Formula; System; Functional; Remark; Core-level C 1s binding energy (from the vacuum level of the adsorbate-free surface, calibrated to one measured line) [eV]
α-cristobalite SiO2(101) surface with 4.9 single silanol groups per nm²; "C atom (in a molecule with no bond to the surface; bonded to 2 H, N and C; one of 3 alike) of intact adsorbed NEt3, surface coverage 0.61 nm⁻²"; PBEsol ΔSCF on r2SCAN+rVV10 geometries; its lab check passed, but had no case like this; 291.52